Computed values

formula	space group	method	result
Sr2AsBr	R-3m	GGA-PBEsol	density ρ 4.274 g/cm³; average nearest-neighbor distance 3.111 angstrom; cell length a 4.502 angstrom; c-axis length 21.91 angstrom; mean As-site bond distance (CN = 6) 3.038 angstrom
CdZnSeTe	P3m1	GGA-PBEsol	average volume per atom 28.1 Å3/atom